Computed values

(101) surface of α-cristobalite SiO2 with 4.9 Q³ silanols/nm², gain peak (mostly the O-H stretch of OH bonded to Ru) in the infrared difference spectrum (after less before, reacting groups only, field normal to the surface, 20 cm-1 line width) of the step O-Ru(C5H5)(CO)2* + H2O → O-Ru(OH)(CO)2* + CpH (earlier: RuCpEt(CO)2 binds at O-H and loses Et as C2H6), computational cell 1.6 nm² in area
functional: r²SCAN+rVV10
remark: such values missed their lab check in r2SCAN+rVV10; the product may have lower forms
harmonic vibrational wavenumber ν̃: 3807 cm⁻¹